DFT results

AlSe (P6₃/mmc, no. 194) by r2SCAN+rVV10 -> κ_lat along the a axis at 300 K from the phonon Boltzmann equation in r2SCAN 33.66 W m-1 K-1, r2SCAN lattice thermal conductivity κ_L in the b direction at 300 K from the phonon Boltzmann equation 33.66 W m-1 K-1, lattice thermal conductivity κ_L in the c direction at 300 K from the phonon BTE with the r2SCAN functional 1.83 W m-1 K-1, phonon MFP at 50% of cumulative κ_L at 300 K from the Boltzmann transport equation with r2SCAN 96.8 nm, direction-averaged phonon thermal conductivity of the isotopically pure crystal at 300 K from the Boltzmann transport equation with r2SCAN 26.16 W m-1 K-1, τ_4ph⁻¹/τ_tot⁻¹ for heat-carrying modes (r2SCAN-BTE, T = 300 K) 10.6 %
Ca₂BaO₃ (P3̄m1, no. 164) by r²SCAN -> κ_lat along the a axis at 300 K from the phonon Boltzmann equation in r2SCAN 4.32 W m-1 K-1, r2SCAN lattice thermal conductivity κ_L in the b direction at 300 K from the phonon Boltzmann equation 4.32 W m-1 K-1, lattice thermal conductivity κ_L in the c direction at 300 K from the phonon BTE with the r2SCAN functional 3.28 W m-1 K-1, phonon MFP at 50% of cumulative κ_L at 300 K from the Boltzmann transport equation with r2SCAN 9.5 nm, direction-averaged phonon thermal conductivity of the isotopically pure crystal at 300 K from the Boltzmann transport equation with r2SCAN 3.99 W m-1 K-1, τ_4ph⁻¹/τ_tot⁻¹ for heat-carrying modes (r2SCAN-BTE, T = 300 K) 9.8 %